[harmonic transition-state theory on RPBE//rev-vdW-DF2] the reaction SiICH3* → SiCH3* + I* on Si-terminated tetragonal MoSi2(112) (remark: the saddle is mainly another motion than the bond's breaking): log10 of the forward rate constant in s⁻¹ (200 °C) = 11.1, log10 of the forward rate constant in s⁻¹ (300 °C) = 11.3, log10 of the forward rate constant in s⁻¹ (400 °C) = 11.5
[r2SCAN+rVV10] silicon (100)-(2×1) with a single bromine on each dimer atom, etch step (*Si)SiBr3 + *Si-Br → *Si-*Si + SiBr4(g), where the two that stay were already bonded before the step (SiBr4 leaving, with a neighbour's Br; once the site has reacted with 2 HBr), 1.18 nm² cell (remark: includes the strain of a crowded layer): zero-point correction to the activation barrier = -0.04 eV, zero-point correction to the reaction energy (to the separated products) = -0.04 eV
[PBEsol ΔSCF on r2SCAN+rVV10 geometries] bare RuAl(110), C atom (bonded to 3 H and In) of intact adsorbed InMe3, coverage 1.00 per nm² (remark: not checked against measurements; at best metastable, as a reacted form is lower): core-level C 1s binding-energy shift (relative to C bonded to 3 H and In in gaseous InMe3, after adding the adsorbate-free surface's work function) = -1.46 eV
[rev-vdW-DF2//r2SCAN+rVV10] clean (111) surface of copper, reaction C6H4N3* + H2O → benzotriazole + OH* at a full inhibitor layer of benzotriazole (bound by benzotriazole → C6H4N3* + ½ H2; 4.7 per nm²), 1.48 nm² cell (remark: r2SCAN+rVV10 missed its lab check on layers' densities and losses; includes a rearrangement of the surface): activation barrier (from the adsorbed state) = 0.07 eV
[r2SCAN+rVV10//rev-vdW-DF2] CH3CH2C on the γ-TiAl(110) surface terminated by Al (remark: the same calculation in rev-vdW-DF2 missed its lab check; the slab's lower magnetic state isn't used): formation energy (against CH4(g) and H2(g)) = 2.25 eV
[rev-vdW-DF2] reaction Ir(cod)* → Ir* + cod* on Al/Ir-terminated IrAl(110), cod: 1,5-cyclooctadiene (remark: this method puts whole depositions too far uphill): reaction energy (each species adsorbed separately) = 1.29 eV
[optB88-vdW//rev-vdW-DF2] CHOH* on Cl-precovered Mo(110), 5.3 Cl nm⁻², 1.12 nm² cell (remark: the same calculation in rev-vdW-DF2 missed its lab check on clean surfaces; an adsorbed state may be short-lived): change in adsorption energy from the clean surface (positive if weaker) = 0.42 eV
[LAK ΔSCF on r2SCAN geometries] a-In–Ga–Zn–O with cation ratio In:Ga:Zn = 3:1:1, O atom (neighbours Ga at 1.89 Å (which has 5 O), In at 2.03 Å (4 O), In at 2.17 Å (5 O); 2.61 Å from the defect) at an O vacancy (charge +2; the missing O was bonded to 4 In; nearest metals In at 2.4 Å, Ga at 2.4 Å, In at 2.6 Å, In at 2.7 Å and In at 2.7 Å) (remark: not checked against measurements; a learned potential made the glass; the structure isn't a minimum in HSE06; without the cell's charged background, about 0.2 eV higher per unit of positive charge): core-level O 1s binding-energy shift (relative to its element's mean in the defect-free film) = 0.84 eV